Simulation summary

Cu7Ag3 (P4mm); MACE-MPA-0 (machine-learned potential); shear modulus (VRH average): 32.67 GPa; polycrystalline Young's modulus (Hill): 89.20 GPa; elastic modulus C11: 156.0 GPa; elastic modulus C12: 69.98 GPa; elastic modulus C13: 105.3 GPa; elastic modulus C33: 119.6 GPa
Al2FeCrMg2O8 (Imm2); r²SCAN (remark: not the ground state); shear modulus (VRH average): 78.33 GPa; polycrystalline Young's modulus (Hill): 206.9 GPa; maximum zone-centre vibrational frequency of the computational cell: 751.3 1/cm; highest spin moment of any atom: 3.866 Bohr magnetons; ΔE_mix vs. Imma MgFeAlO4 and Imma MgCrAlO4: -2.087 meV/atom; Poisson's ratio (Voigt–Reuss–Hill average): 0.321